Computed values

[r²SCAN+rVV10] NpBr4Cl2 in #2: VB1–VB2 splitting in the spin channel of the VBM = 0.05 eV